Calculated properties

| formula | symmetry | functional | average electron effective mass [m_0] |
|---|---|---|---|
| InCdPSe | R3m | EV93 | 0.10 |